Mg3YCu3 (0001) surface [P63/m], t_film = 8.7 Å by LDA (remark: doubtful: it includes the strain energy of another functional's geometry) => surface energy per unit area 1.29 J m⁻²
ordered Cd0.5Hg0.5S (100) surface [Pna21], t_film = 10.8 Å by LDA (remark: doubtful: it includes the strain energy of another functional's geometry) => surface energy per unit area 0.45 J m⁻²
TaMn4Al3 (110) surface [P4/mmm], t_film = 10.6 Å by PBEsol => surface energy per unit area 2.23 J m⁻²
Li2HCl (11-20) surface [R-3m], t_film = 5.0 Å by r2SCAN+D3(BJ) (remark: doubtful: it includes the strain energy of another functional's geometry) => surface energy per unit area 0.55 J m⁻²
Pd2Ni2AgIn5 (11-20) surface [P3m1], t_film = 8.8 Å by HSE06 (remark: doubtful: it includes the strain energy of another functional's geometry) => surface energy per unit area 0.98 J m⁻²
TiRuPtAl (110) surface [P4mm], t_film = 8.9 Å by r2SCAN+D3(BJ) => surface energy per unit area 2.12 J m⁻²
Mg2CdZnO4 (010) surface [Cm], t_film = 5.0 Å by PBEsol => surface energy per unit area 1.14 J m⁻²
Y4RuPt3 (110) surface [P4/mmm], t_film = 7.3 Å by HSE06 (remark: doubtful: it includes the strain energy of another functional's geometry) => surface energy per unit area 1.34 J m⁻²
Sc5Au4In (110) surface [P4/mmm], t_film = 9.5 Å by PBEsol => surface energy per unit area 1.23 J m⁻²
Ra2GeO4 [I4/mmm], (001) surface, 20.0 Å film by HSE12s (remark: doubtful: it includes the strain energy of another functional's geometry) => surface energy per unit area 0.21 J m⁻²
CaMg2AsSb (11-20) surface [P3m1], t_film = 9.0 Å by r2SCAN => surface energy per unit area 0.75 J m⁻²
ScIrBi (110) surface [F-43m], t_film = 11.3 Å by r2SCAN => surface energy per unit area 1.14 J m⁻²
Ti2TaW2Mo4 (001) surface [C2/m], t_film = 6.7 Å by EAM (force field) => surface energy per unit area 1.71 J m⁻²
Ta5WRu4 (110) surface [P4/mmm], t_film = 9.0 Å by r2SCAN+SOC (remark: doubtful: it includes the strain energy of another functional's geometry) => surface energy per unit area 2.39 J m⁻²
LaIrZn [P-6m2], (11-20) surface, 10.8 Å film by PET-OMat-S (machine-learned potential) => surface energy per unit area 0.95 J m⁻²
HfSnGe2O8 [Cmmm], (010) surface, 9.9 Å film by PBEsol => surface energy per unit area 1.27 J m⁻²